Simulation summary

Compound  Method  Remark  Thermochemical reaction threshold ΔE(0 K) [eV]
CrBr2 + Br⁻ channel of DEA to gaseous CrBr3  B2GP-PLYP-D3(BJ)//ωB97X-D3(BJ)  not checked against measurements  -0.92
gas-phase electron-impact dissociative ionization Sn(OAc) + e⁻ → Sn⁺ + OAc + 2e⁻  CCSD(T)//ωB97X-D3(BJ)  not checked against measurements  11.23
dissociative electron attachment to gas-phase NiOI yielding NiI⁻ + O  ωB97M-V//ωB97X-D3(BJ)  not checked against measurements; a ground state's spin is unsure  1.60
ionizing electron–AlCl2(OH2) collision in the gas phase that yields the AlCl2 cation, a neutral H2O fragment and 2 free electrons  B2GP-PLYP-D3(BJ)//ωB97X-D3(BJ)  not checked against measurements  8.60
the gas-phase dissociative ionization e⁻ + InHI2 → InI2⁺ + H + 2 e⁻  B2GP-PLYP-D3(BJ)//ωB97X-D3(BJ)  not checked against measurements  9.87
the gas-phase dissociative ionization e⁻ + SiFBrI → SiBrI⁺ + F + 2 e⁻  PBE0-D3(BJ)//ωB97X-D3(BJ)  not checked against measurements  13.48
gas-phase ion-pair formation e⁻ + AlHEt → AlEt⁺ + H⁻ + e⁻  B2GP-PLYP-D3(BJ)//ωB97X-D3(BJ)  not checked against measurements  8.86
gas-phase dissociative electron attachment e⁻ + SnMe(NH2)3 → SnMe(NH2)2⁻ + NH2  B2GP-PLYP-D3(BJ)//ωB97X-D3(BJ)  not checked against measurements  1.32
gas-phase dissociative electron attachment e⁻ + Sn(vinyl)3 → Sn(vinyl)2⁻ + C2H3  ωB97M-V//ωB97X-D3(BJ)  not checked against measurements  0.83
ionizing electron–GaCl2(OH) collision in the gas phase that yields the GaCl2 cation, a neutral OH fragment and 2 free electrons  B2GP-PLYP-D3(BJ)//ωB97X-D3(BJ)  not checked against measurements  12.35
dissociative ionization of gas-phase SiOI by electron impact to give SiI⁺ + O + 2e⁻  CCSD(T)//ωB97X-D3(BJ)  not checked against measurements  12.78
dissociative ionization of gas-phase SiF3(OH) by electron impact to give SiF2(OH)⁺ + F + 2e⁻  CCSD(T)//ωB97X-D3(BJ)  not checked against measurements  15.30